OH-terminated amorphous HfO₂ (6.7 OH nm⁻²), reaction O-[C3H9Si]* + HfI4 → O-HfI3* + [C3H9Si]I at a full inhibitor layer of (dimethylamino)trimethylsilane (bound by SiMe3(NMe2) + H* → SiC3H9* + C2H7N; 2.5 per nm²), less one molecule per cell,, A = 1.19 nm² per cell by r²SCAN+rVV10 (remark: not checked against measurements; one patch of a glass that a learned potential made) -> transition-state energy relative to the separated reactants 0.07 eV, activation energy from the adsorbed state 1.45 eV, ΔE_rxn (separated reactants → adsorbed products) -1.03 eV, reaction energy to the fully separated products, referenced to the separated reactants -0.62 eV